Calculated properties

RbPS2 (Imma) by HSE06+D3 -> calculated minimum vertical gap between the valence and conduction bands 0.47 eV, D_calc 2.79 g/cc, energy relative to competing phases 89 meV per atom
Cs9Mo6Re5O40 (P1) by DFT (r2SCAN) -> calculated minimum vertical gap between the valence and conduction bands 3.88 eV